Simulation summary

At the PBEsol level, Sc3GaAl4N8 in Cm (-2% biaxial strain parallel to (010)) shows a strain-induced change in total energy of 8.143 meV per atom and a ⟨σ∥⟩ (tension positive) of -5.162 GPa.
At the GFN1-xTB (tight binding) level, GeSi2 in P-3m1 (+2.4% biaxial strain in the (0001) plane, other dimensions held) shows a strain-induced change in total energy of 14.21 meV per atom and a ⟨σ∥⟩ (tension positive) of 3.862 GPa.
At the PBEsol level, In5P4Sb in I-4m2 (-0.75% strain applied along the [001] axis) shows a strain-induced change in total energy of 0.232 meV per atom and an axial stress under uniaxial loading (tensile positive) of -0.369 GPa.
According to GFN1-xTB (tight binding), BAl6P2As5 in Imm2 (biaxially strained by +1% in the (001) plane, cell otherwise fixed) has a strain-induced change in total energy of 2.034 meV per atom and a ⟨σ∥⟩ (tension positive) of 1.581 GPa.
According to CHGNet 0.3.0+D3(BJ) (machine-learned potential), C31H27NO in P1 (+1.2% biaxial strain parallel to (100)) has a strain-induced change in total energy of 0.059 meV per atom and a ⟨σ∥⟩ (tension positive) of 0.084 GPa.
According to PET-OMat-S+D3(BJ) (machine-learned potential), C2H2N4O12 in P21/c (+1.2% biaxial strain parallel to (010)) has a strain-induced change in total energy of 0.174 meV per atom and a ⟨σ∥⟩ (tension positive) of 0.179 GPa.
According to EAM (force field), W3Mo3Pt2 in P-4m2 (-2.4% biaxial strain in the (001) plane) has a strain-induced change in total energy of 6.181 meV per atom and a ⟨σ∥⟩ (tension positive) of -2.609 GPa.
At the r2SCAN level, Ag2HgSiSe3Te in Cm (+1.5% biaxial strain in the (010) plane) shows a strain-induced change in total energy of 2.695 meV per atom and a ⟨σ∥⟩ (tension positive) of 1.077 GPa.
At the PET-MAD-S 1.6 (machine-learned potential) level, Pb3SnSe3Te in Amm2 (-1% biaxial strain parallel to (001)) shows a strain-induced change in total energy of 1.500 meV per atom and a ⟨σ∥⟩ (tension positive) of -0.794 GPa.
At the PET-OMAD-S (machine-learned potential) level, Co4Ga3Sn in P4/mmm (+1.5% strain applied along the [100] axis) shows a strain-induced change in total energy of 1.089 meV per atom and an axial stress under uniaxial loading (tensile positive) of 1.716 GPa.
According to r2SCAN, Cu2ZnSi2 in C2/m (-2% biaxial strain parallel to (001)) (remark: doubtful) has a strain-induced change in total energy of 4.483 meV per atom.
According to r2SCAN, ZrSnSe2S2 in P-4 (+1.6% biaxial strain parallel to (110)) has a strain-induced change in total energy of 1.194 meV per atom and a ⟨σ∥⟩ (tension positive) of 0.420 GPa.
According to rev-vdW-DF2, γ-InSe in R3m (-1.2% biaxial strain parallel to (10-10)) has a strain-induced change in total energy of 1.450 meV per atom and a ⟨σ∥⟩ (tension positive) of -0.641 GPa.
According to MACE-MPA-0 (machine-learned potential), Ti5TaSb2 in P-4m2 (-2% strain applied along the [001] axis) has a strain-induced change in total energy of 4.729 meV per atom and an axial stress under uniaxial loading (tensile positive) of -4.381 GPa.
According to GFN1-xTB (tight binding), GaAl2As3 in P3m1 (+2.4% biaxial strain parallel to (0001)) has a strain-induced change in total energy of 9.504 meV per atom and a ⟨σ∥⟩ (tension positive) of 2.715 GPa.
According to r2SCAN+rVV10, PoSe2 in R-3m (+1% strain applied along the [1-100] axis) has a strain-induced change in total energy of 0.562 meV per atom and an axial stress under uniaxial loading (tensile positive) of 0.650 GPa.